DFT results

- amorphous In-Ga-Zn-O (In:Ga:Zn = 1:1:4), O atom (bonded to 1 In, 1 Ga and 1 Zn; 2.64 Å from the defect) at an O vacancy holding two H (charge 0; as two H on metals; the missing O was bonded to 2 In and 2 Zn; nearest metals In at 2.0 Å, Zn at 2.1 Å, Zn at 2.2 Å, In at 2.9 Å and Ga at 3.1 Å): HSE06 on r2SCAN geometries (remark: such values missed their lab check; a learned potential made the glass) ¹⁷O quadrupolar coupling constant C_Q 5.15 MHz
- O₂Si≡Si• centre near the SiO$_{2}$/Si(110) interface, 1.4 Å into the amorphous SiO2 from interface 1, total charge 0, reaction: Si• + HF → Si-F + H: r2SCAN meta-GGA (remark: one path at one site in one model; the released atom ends up bonded, not free; the climb out of an intermediate well exceeds this barrier; more than one step, with one saddle converged; not checked against measurements) ΔE‡ (forward) 0.18 eV
- amorphous HfO$_{2}$/amorphous In$_{3}$GaZn$_{2}$O$_{8}$ heterostructure, interstitial O (charge 0; 0.4 Å into the amorphous In3GaZn2O8 from the interface; nearest its centre are O at 0.0 Å, O at 1.5 Å and Zn at 2.1 Å) in a stack: PBEsol on HSE06 geometries (remark: atoms' shifts narrowly missed their lab check; one small model of the interface) initial-state O 1s BE with the defect minus that without it, for one atom 1.5 Å from the defect center 2.05 eV, defect-induced Zn 2p BE shift without final-state effects (one atom 2.1 Å from the defect center, lower signed value of the 2 site types there) -0.33 eV, defect-induced Zn 2p core-level binding energy shift (initial-state approximation, single atom at 2.1 Å from the defect centre, higher-valued of 2 groups there) 0.14 eV, initial-state Hf 4f BE with the defect minus that without it, for one atom 2.2 Å from the defect center 0.05 eV, initial-state O 1s BE with the defect minus that without it, for one atom 2.6 Å from the defect center -0.02 eV, defect-induced initial-state O 1s binding-energy shift for one atom 2.8 Å from the defect center (3rd highest value among 3 site types at that distance) -0.19 eV
- (101)-oriented α-cristobalite SiO$_{2}$ with a single-silanol surface concentration of 4.9 × 10¹⁴ cm⁻², N atom (in a molecule with no bond to the surface; bonded to H, N and C; accepting an H bond from O, donating an H bond to O) of intact adsorbed MeNHNH2, surface concentration Γ = 0.61 nm⁻²: r2SCAN ΔSCF on r2SCAN+rVV10 geometries (remark: its lab check passed, but had no case like this) N 1s core ionization energy (relative to the vacuum level of the surface with no adsorbate, calibrated using one experimental peak) 406.29 eV
- SiClCH3(a) → SiCH3(a) + Cl(a) on Ti5Si3(0001)-Si/Ti: harmonic transition-state theory on optB88-vdW//rev-vdW-DF2 (remark: the same calculation in rev-vdW-DF2 missed its lab check on barriers; the program warned about an electronic state; the barrier may be too low, as DFT didn't follow the whole path; the saddle is mainly another motion than the bond's breaking) log10 of the forward rate coefficient in s⁻¹ at 200 °C 11.5, log10 of the forward rate coefficient in s⁻¹ at 300 °C 11.8, log10 of the forward rate coefficient in s⁻¹ at 400 °C 12.1, log10 of the reverse rate constant in s⁻¹ at 300 °C, per site at unit coverages 2.7
- the reaction SiH3CH3* → SiH2CH3* + H* on Ni/Si-terminated NiSi(010) (axes b < a < c): harmonic transition-state theory on optB88-vdW//rev-vdW-DF2 (remark: the same calculation in rev-vdW-DF2 missed its lab check on barriers; the barrier may be too low, as DFT didn't follow the whole path) log10 of the forward rate coefficient in s⁻¹ at 200 °C 12.1, log10 of the forward rate coefficient in s⁻¹ at 300 °C 12.3, log10 of the forward rate coefficient in s⁻¹ at 400 °C 12.4, log10 of the fraction of gas-phase collisions with the surface that lead to reaction at 300 °C 0.0
- otherwise adsorbate-free AlAs(110) surface, reaction C(CH3)3* → H* + CH2C(CH3)2(g) (β-hydride elimination; the group's β H atom goes to the Al atom that bore the alkyl) at two bonded surface atoms (Al-C(CH3)3 and bare As), cell cross-section 1.36 nm² parallel to the surface: r2SCAN+rVV10 ΔE$_{ZPE}$ of the reaction, with the products at infinite separation -0.17 eV
- Pca2₁ HfO$_{2}$ with 6.25% Al on cation sites and 3.12% H on anion sites, fully relaxed, single Hf$_{30}$Al$_{2}$O$_{62}$H$_{2}$ SQS: r2SCAN meta-GGA orientationally averaged static dielectric constant, clamped cell 21.7, static dielectric tensor component ε$_{11}$ at fixed strain, with 1 along the long axis a 18.7, constant-strain static dielectric constant, b-axis component 23.7, static k value along the polar c axis at fixed strain 22.8
- OH-terminated m-ZrO$_{2}$(001) (7.5 bridging OH nm⁻²), surface O atom (bonded to 2 Zr, and to Al of the adsorbate; 0.7 Å below the adsorbate-free surface's top heavy atom) beside the adsorbed product of the step O-H* + AlMe2(OiPr) → O-AlMe(OiPr)* + CH4, surface concentration Γ = 0.93 nm⁻²: r2SCAN ΔSCF on r2SCAN+rVV10 geometries (remark: its lab check passed, but had no case like this; the product may have lower forms) O 1s core ionization energy (relative to the vacuum level of the surface with no adsorbate, calibrated using one experimental peak) 534.92 eV, O 1s CLS relative to the substrate component -0.10 eV, ΔBE_initial(O 1s) vs. substrate peak -0.53 eV, final-state (screening) contribution to the O 1s binding energy shift from the substrate line 0.43 eV
- Hf$_{0.25}$Zr$_{0.75}$O$_{2}$:Ga (Pca2₁, 6.25% cation-site substitution, 1.56% of O sites vacant for charge balance), σ = 0, Zr$_{23}$Hf$_{7}$Ga$_{2}$O$_{63}$ SQS (one configuration), monodomain, direction 1 = longest axis, direction 3 = +P defined from the fluorite structure: r2SCAN+rVV10 e33 (clamped-ion) 0.58 C/m2, e33 (internal-strain contribution) -1.84 C/m2, frozen-ion elastic constant C33 438 GPa
- otherwise unpassivated Ge(001)-(2×1), reaction CH3* + H* → CH4(g) (recombinative desorption) at the two atoms of one dimer (Ge-CH3 and Sn-H), cell cross-section 2.56 nm² parallel to the surface: r2SCAN+rVV10 (remark: the surface rearranged as it relaxed) transition-state interatomic distance of the C–H bond made in the reaction 1.57 Å, transition-state interatomic distance of the Ge–C bond broken in the reaction 2.21 Å, transition-state interatomic distance of the Sn–H bond broken in the reaction 2.32 Å, lower bound on the imaginary vibrational wavenumber of the transition state 1201 cm⁻¹
- 4H-SiC, defect pair of vanadium replacing Si and an interstitial H atom, h configuration on the Si sublattice, M(q = 0) = 2 μ_B, M(q = -1) = 1 μ_B, with the q = 0 state metastable: r2SCAN + one-dimensional multiphonon theory with HSE06 coupling (remark: a lower electronic state was found; one vibration describes it poorly; such values missed their lab check badly, and real capture can be far faster) direct multiphonon electron capture cross-section at room temperature, charge state 0 4.2e-16 cm²